With GGA-PBEsol, we obtain for Cd1 Mg1 O4 Zn2 (I-42m, #121) an elastic constant C13 of 115.4 GPa, an elastic constant C33 of 141.9 GPa, an elastic constant C44 of 52.24 GPa, a Poisson's ratio (Hill average) of 0.379, a longitudinal speed of sound in a polycrystal of 5.636 km/s and a transverse speed of sound in a polycrystal of 2.487 km/s.